Calculated properties

With rev-vdW-DF2//r²SCAN+rVV10, we obtain for the reaction O-H* + MoO2Cl2 → O-MoO2Cl* + HCl (first ligand exchange) on hydroxylated β-Ga2O3(010) surface (5.8 terminal OH nm⁻², 5.8 bridging OH nm⁻²) (lateral cell area of 1.37 nm²) (remark: not checked against measurements) an E_ads of the unreacted molecule (negative = bound) of -1.31 eV, an overall reaction energy, from separated reactants to separated products of -0.73 eV, a reaction energy ΔE, separated reactants → separated products, at the most favorable site found of -0.89 eV, an energy of reaction from isolated reactants to adsorbed products, before any product desorbs of -1.04 eV and a product desorption energy of 0.31 eV.

Calculations on Nb incorporated on the Ge sublattice in zinc blende GeSi (space group F-43m, no. 216) (ordered supercell, defect charge +1, Nb displaced from the lattice site after relaxation, defect density 1e20 cm^-3, excluding scattering by free carriers) with r²SCAN + T-matrix and Boltzmann transport (remark: this method missed its lab check on dopants that give free carriers; the real, disordered material conducts heat much less well) yield an average rate of phonon scattering by defects at 0.5 THz of 0.035 ns⁻¹, an average rate of phonon scattering by defects at 1 THz of 0.61 ns⁻¹, an average rate of phonon scattering by defects at 1.5 THz of 4.0 ns⁻¹, an average rate of phonon scattering by defects at 2 THz of 23 ns⁻¹, an average rate of phonon scattering by defects at 3 THz of 83 ns⁻¹ and an average rate of phonon scattering by defects at 4 THz of 69 ns⁻¹.

Calculations on the reaction O-H* + Hf(NMe2)4 → O-Hf(NMe2)3* + HNMe2 (first ligand exchange) on GaN(0001), with OH on three in four of the top Ga atoms and H2O on the rest (1.05 nm² cell) with HSE06-D3(BJ)//r²SCAN+rVV10 (remark: r2SCAN+rVV10 missed its lab check on barriers; a barrierless path may exist; a lower path may exist; other bonds change too; the polar slab has an unscreened field) yield a reverse barrier from the adsorbed products of 1.58 eV.

With rev-vdW-DF2//r²SCAN+rVV10, we obtain for the reaction H* + H* → H2(g) (recombinative desorption) at neighbouring atoms of two dimers in one row (Ge-H and Ge-H) on otherwise clean Ge(001)-2x1, the first atom's dimer partner being one B atom (lateral cell area of 2.56 nm²) (remark: r2SCAN+rVV10 missed its lab check on barriers) a forward reaction barrier, Ea,fwd of 1.30 eV and a reverse barrier from the adsorbed products of 0.67 eV.